First-principles data

RbTe2O6 [P63mc] | r²SCAN | ΔHf: -1.28 eV per atom